AlRuTaTi in P4mm, #99
functional: LDA
density of states within about 0.2 eV of the Fermi level: 1.093 states/eV per atom
mean Fermi velocity: 2.573 10⁵ m/s

Bi2RuFeO6 in R3, -3.6% biaxial strain in the (0001) plane
functional: WC
density of states within about 0.2 eV of the Fermi level: 0.580 states/eV per atom
spin polarisation near the Fermi level: 48.57 %
largest spin moment on one atom: 3.645 μB

RhNiAl2 in P4/mmm, +1.2% uniaxial strain along [001]
functional: r2SCAN
density of states within about 0.2 eV of the Fermi level: 0.410 states/eV per atom
mean Fermi velocity: 4.794 10⁵ m/s

SnSSe in P63mc
functional: PBE+D3(BJ)
density of states within about 0.2 eV of the Fermi level: 0.388 states/eV per atom

NbCoSi in P-62m
functional: PBEsol
density of states within about 0.2 eV of the Fermi level: 0.851 states/eV per atom

NbMoN2 in P-6m2, at 20 GPa
functional: SCAN
density of states within about 0.2 eV of the Fermi level: 0.327 states/eV per atom

Ta2Nb2MoC5 in R-3m, +3% biaxial strain in the (0001) plane
functional: PBEsol
density of states within about 0.2 eV of the Fermi level: 0.444 states/eV per atom

TaV2CN2 in Amm2, -1.6% biaxial strain in the (001) plane
functional: LDA
density of states within about 0.2 eV of the Fermi level: 0.579 states/eV per atom

NbSn2O6 in P-3m1, on the lattice of NbTi2O6
functional: r2SCAN
density of states within about 0.2 eV of the Fermi level: 0.413 states/eV per atom

Heusler MoCo2Si in Fm-3m
functional: WC
density of states within about 0.2 eV of the Fermi level: 1.724 states/eV per atom
mean Fermi velocity: 1.689 10⁵ m/s
spin polarisation near the Fermi level: -30.63 %
largest spin moment on one atom: 0.930 μB

Ru3MoTi2Si3 in Amm2, #38
functional: r2SCAN+rVV10
density of states within about 0.2 eV of the Fermi level: 0.703 states/eV per atom

AgGaOTe in R3m, at 8 GPa
functional: PBE+D3
density of states within about 0.2 eV of the Fermi level: 0.383 states/eV per atom

ordered Mg0.25Hg0.75 in Pm-3m, #221
functional: r2SCAN+rVV10
density of states within about 0.2 eV of the Fermi level: 0.338 states/eV per atom
mean Fermi velocity: 11.68 10⁵ m/s

CrTiTaC in P-3m1, #164
functional: PBE
density of states within about 0.2 eV of the Fermi level: 0.934 states/eV per atom

VReS3Te in P3m1, on the lattice of MoReS3Te
functional: vdW-DF-cx
density of states within about 0.2 eV of the Fermi level: 0.725 states/eV per atom
spin polarisation near the Fermi level: -24.53 %
largest spin moment on one atom: 0.616 μB

Co2Mo in Fd-3m, #227, ε_biax = -1.2% in the (001) plane
functional: rev-vdW-DF2
density of states within about 0.2 eV of the Fermi level: 1.724 states/eV per atom
spin polarisation near the Fermi level: -13.01 %
largest spin moment on one atom: 0.425 μB

Nb2TaHfSi4 in Pmmm, #47, under 5 GPa pressure
functional: PW91
density of states within about 0.2 eV of the Fermi level: 0.461 states/eV per atom

ordered PtNiSi0.5Ge1.5 in Pm, #6
functional: LDA
density of states within about 0.2 eV of the Fermi level: 0.291 states/eV per atom

As4S3Te3 in Immm, at 2 GPa
functional: r2SCAN+rVV10
density of states within about 0.2 eV of the Fermi level: 0.454 states/eV per atom

HfZrAs3Se in P4mm, +3% biaxial strain in the (110) plane
functional: PBE
density of states within about 0.2 eV of the Fermi level: 0.201 states/eV per atom
energy relative to the unstrained cell: 24.84 meV/atom
mean in-plane stress, positive in tension: 6.283 GPa

Hf4SSeTe6, sheet
functional: PBE+D3(BJ)
density of states within about 0.2 eV of the Fermi level: 0.203 states/eV per atom

Al2Cu3Pd3 in R-3m, #166, under 4 GPa pressure
functional: PBE
density of states within about 0.2 eV of the Fermi level: 0.356 states/eV per atom

Co2Si in Fm-3m, #225
functional: PBE
density of states within about 0.2 eV of the Fermi level: 1.420 states/eV per atom
mean Fermi velocity: 2.967 10⁵ m/s
spin polarisation near the Fermi level: -42.41 %
largest spin moment on one atom: 0.290 μB
Drude plasma energy (mean over directions): 6.038 eV
resistivity times mean free path, ρλ (mean over directions): 5.138 10⁻¹⁶ Ω m²

Nb4TiCN4 in R3m, at 7.5 GPa
functional: PBE
density of states within about 0.2 eV of the Fermi level: 0.443 states/eV per atom